With HSE06+D3, we obtain for MgV2Se4 in C2/c a calculated bandgap of 0.87 eV.
With r2SCAN+rVV10, we obtain for monoclinic Bi$_{2}$B$_{6}$O$_{9}$ in No. 5 an E$_{f}$ of -2.22 eV atom⁻¹.